Calculated properties

Task: estimate the r2SCAN+rVV10 result for the reaction Mo(CO)6 → Mo(CO)5* + CO* at a full inhibitor layer of ethanethiol (bound by EtSH → C2H5S* + ½ H2; 6.1 per nm²) on bare W(110) (1.48 nm² cell) (remark: the inhibitors move aside, over an unknown barrier).
Answer: Bader charge of the reacting W atom at the transition state 0.24 e, Bader charge of the reacting Mo atom at the transition state 1.42 e and Bader charge of the reacting C atom at the transition state 0.81 e